DFT results

formula  system  functional  remark  result
SiO2 on Si0.75Ge0.25(110) pseudomorphic to Si  Si dangling bond (backed by three Si, a centre of the Pb family) near the interface, 0.9 Å into the Si0.75Ge0.25 from interface 1, total charge 0, reaction: Si-H + H2O → Si-OH + H2  RPBE  one path at one site in one model; not checked against measurements  ΔEIS relative to a lone neutral passivated DB and H2O gas 0.39 eV; transition state (TS) energy with the non-interacting neutral passivated defect and H2O gas molecule as the reference 1.88 eV; final-state energy relative to the isolated neutral passivated site and gas-phase H2O 0.05 eV
Ge3≡Ge• dangling bond near the HfO2/Ge(001) interface  0.7 Å into the Ge from interface 2, the lower (001) face of Ge against HfO2, total charge 0, reaction: Ge-H + H2O → Ge-OH + H2  r²SCAN  one path at one site in one model; may include a change elsewhere in the stack; not checked against measurements  ΔEIS relative to a lone neutral passivated DB and H2O gas -0.36 eV; transition state (TS) energy with the non-interacting neutral passivated defect and H2O gas molecule as the reference 1.03 eV; final-state energy relative to the isolated neutral passivated site and gas-phase H2O -0.61 eV
interfacial Ge dangling bond (O₂Ge back-bonds) at the Ge(001)/GeO2 interface, structural model 2  1.1 Å into the amorphous GeO2 from interface 1, total charge 0, reaction: Ge-H + H2O → Ge-OH + H2  HSE  one path at one site in one model; an end point may not be fully relaxed; not checked against measurements  ΔEIS relative to a lone neutral passivated DB and H2O gas 0.09 eV
O3≡Si• dangling bond near the SiO2/Si(110) interface  4.3 Å into the amorphous SiO2 from interface 2, total charge 0, reaction: Si-H + H2O → Si-OH + H2  HISS  one path at one site in one model; may include a change elsewhere in the stack; the reactants have a lower arrangement; not checked against measurements  ΔEIS relative to a lone neutral passivated DB and H2O gas 0.50 eV